Simulation summary

## amorphous InGaZnO4, Ga atom (neighbours O at 1.83, 1.85, 1.86 and 1.87 Å; nearest metal Zn at 2.88 Å; 3.97 Å from the defect) at interstitial H (charge +1; as a hydroxyl; nearest metals In at 2.6 Å, Ga at 2.7 Å, Zn at 2.7 Å, Zn at 2.8 Å and Ga at 3.0 Å)
r²SCAN ΔSCF results
remark: not checked against measurements; a learned potential made the glass; without the cell's charged background, about 0.2 eV higher per unit of positive charge
EB(Ga 2p) − ⟨EB(Ga 2p, defect-free film)⟩: -0.17 eV